Computed values

Task: estimate the r²SCAN result for L12 GaFe$_{3}$ (No. 221).
Answer: G 62 GPa and Young's modulus E 166 GPa

Task: estimate the the RPA on a second structure type (on r²SCAN's orbitals) result for half-Heusler RhZrSb.
Answer: RPA relative energy of the PbFCl-type structure 212 meV atom⁻¹ and unsigned energy difference vs. the PbFCl-type structure (RPA) 212 meV atom⁻¹

Q: What does r²SCAN give for the ordered Ta$_{0.5}$Nb$_{0.5}$C (10-14) surface (No. 166)?
A: The E$_{surf}$ is 1.6 J/m2.

Q: What does r²SCAN give for Na4RhO4 (I4/m)?
A: The G is 27 GPa and the Young's modulus E is 69 GPa.